We ran hybrid DFT (HSE06) on FeIr2 (space group P-3m1, No. 164) and found that its N(E) within ~0.4 eV of EF is 0.683 states/eV per atom, its degree of spin polarisation around EF is -6.64 % and its largest atomic spin magnetic moment is 3.435 μB.